Computed values

At the r²SCAN level, S at the O position (site 9 of 9) in Na5H7Se4O18 (space group P-1) (on 1 of 18 sublattice sites) shows a unit cell dimension a of 6.037 angstrom, a cell parameter along the b axis of 7.322 angstrom, a lattice parameter c of 10.13 angstrom, an avg. dopant–NN distance (2 neighbors) of 1.344 angstrom and a volume change per atom of 6.183 %. At the PBE level, In at the Si position in orthorhombic dicobalt silicide (on 1 of 8 sublattice sites) shows a unit cell dimension a of 4.935 angstrom, a cell parameter along the b axis of 3.766 angstrom, a lattice parameter c of 7.135 angstrom, an avg. dopant–NN distance (10 neighbors) of 2.552 angstrom and a volume change per atom of 4.050 %.